{"compound": "BaAl4", "space_group": "I4/mmm", "experiment": "a = 4.54, c = 11.16 Å (body-centred tetragonal), density = 3.54 g/cm³ (X-ray density)", "method": "DFT-r2SCAN", "lattice constant a [Å]": 4.559, "lattice constant c [Å]": 11.33, "density [g/cm³]": 3.458, "mean distance to the nearest neighbour [Å]": 2.869, "shortest distance from Ba to its first shell of neighbours [Å]": 3.497, "longest distance from Ba to its first shell of neighbours [Å]": 3.636}
{"compound": "Ga2Sn4BiAs", "space_group": "Aem2", "system": "+3.6% biaxial strain in the (001) plane", "method": "DFT-r2SCAN", "lattice constant a [Å]": 9.277, "lattice constant b [Å]": 9.225, "lattice constant c [Å]": 12.18, "density [g/cm³]": 5.725, "mean distance to the nearest neighbour [Å]": 2.725, "shortest distance from Ga to its first shell of neighbours [Å]": 2.662}
{"compound": "MgNiSn₂O₆", "space_group": "No. 146", "system": "moments aligned ferromagnetically", "method": "DFT-r2SCAN", "lattice constant a [Å]": 5.255, "lattice constant c [Å]": 14.03, "density [g/cm³]": 6.180, "mean distance to the nearest neighbour [Å]": 2.037}
{"compound": "La₃RuSn", "space_group": "No. 221", "system": "under an applied pressure of 2 GPa", "method": "DFT-r2SCAN", "lattice constant a [Å]": 5.372, "density [g/cm³]": 6.816, "mean distance to the nearest neighbour [Å]": 2.909, "shortest distance from Ru to its first shell of neighbours [Å]": 2.686, "longest distance from Ru to its first shell of neighbours [Å]": 2.686, "change in volume [%]": -3.246}